First-principles data

Mg2TiGeO6 (space group R3) by MS2 (remark: doubtful: it includes the strain energy of another functional's geometry) => E_mix (ref. MgTiO3 and MgGeO3, both R-3) 24.97 meV atom⁻¹